{"compound": "Ca₇Pd₂Au₂(010) slab", "space_group": "#44", "system": "15.2 Å film", "method": "GAM", "remark": "doubtful: it includes the strain energy of another functional's geometry", "surface energy per unit area [J m-2]": 0.83}
{"compound": "InSb3Se6", "space_group": "P21/m", "system": "(010) surface, 6.1 Å film", "method": "GGA-PBEsol", "surface energy per unit area [J m-2]": 0.48}
{"compound": "SrOs₂O₆(101̄1) slab", "space_group": "#162", "system": "3.4 Å film", "method": "r²SCAN+D3(BJ)", "surface energy per unit area [J m-2]": 0.83}
{"compound": "BaAu2SnS4", "space_group": "I222", "system": "(010) surface, 7.7 Å film", "method": "HSE", "surface energy per unit area [J m-2]": 0.06}
{"compound": "MgLaIrSi2", "space_group": "I-4m2", "system": "(100) surface, 6.2 Å film", "method": "GGA-PBEsol", "surface energy per unit area [J m-2]": 1.57}
{"compound": "ScV₂(110) slab", "space_group": "#139", "system": "11.2 Å film", "method": "HSE", "remark": "doubtful: it includes the strain energy of another functional's geometry", "surface energy per unit area [J m-2]": 2.18}
{"compound": "Sc₄Ag₂CuAl(112̄0) slab", "space_group": "#166", "system": "7.1 Å film", "method": "HISS", "remark": "doubtful: it includes the strain energy of another functional's geometry", "surface energy per unit area [J m-2]": 1.34}
{"compound": "Ti₂Rh(110) slab", "space_group": "#139", "system": "10.7 Å film", "method": "r²SCAN+D3(BJ)-ATM", "surface energy per unit area [J m-2]": 2.54}
{"compound": "Nb₂MoNi(110) slab", "space_group": "#123", "system": "6.8 Å film", "method": "HISS", "remark": "doubtful: it includes the strain energy of another functional's geometry", "surface energy per unit area [J m-2]": 2.58}
{"compound": "HfRuSi(010) slab", "space_group": "#62", "system": "4.0 Å film", "method": "HSEsol", "remark": "doubtful: it includes the strain energy of another functional's geometry", "surface energy per unit area [J m-2]": 2.88}
{"compound": "scheelite-type ZrGeO₄(101) slab", "system": "13.3 Å film", "method": "GGA-PBEsol", "surface energy per unit area [J m-2]": 1.62}
{"compound": "Pb5S2SeTe2", "space_group": "C2/m", "system": "(010) surface, 6.5 Å film", "method": "PET-OMAD-S (machine-learned potential)", "surface energy per unit area [J m-2]": 0.56}